- MgCr2HfS6 (R3): r2SCAN+SOC magnetic anisotropy constant K -0.049 MJ/m³, magnetocrystalline energy -0.029 meV per magnetic atom